DFT results

Within ωB97M-V//ωB97X-D3(BJ), the gas-phase dissociative ionization e⁻ + FeCp(OH) → Fe(OH) + Cp⁺ + 2 e⁻ (remark: not checked against measurements; a ground state's spin is unsure) is found to have a 0 K thermochemical limit for the reaction of 12.05 eV. an isolated neutral Rb–Tc atom pair (minimum-energy electronic state among those found) was studied in scalar-relativistic r2SCAN, where its energy of the next electron configuration found above the lowest at 0.3 Å separation equals 0.86 eV, its energy of the next electron configuration found above the lowest at 0.4 Å separation equals 0.73 eV, its energy of the next electron configuration found above the lowest at 1 Å separation equals 0.04 eV, its energy of the next electron configuration found above the lowest at 1.1 Å separation equals 0.66 eV, its energy of the next electron configuration found above the lowest at 1.3 Å separation equals 0.42 eV and its energy of the next electron configuration found above the lowest at 1.4 Å separation equals 0.04 eV.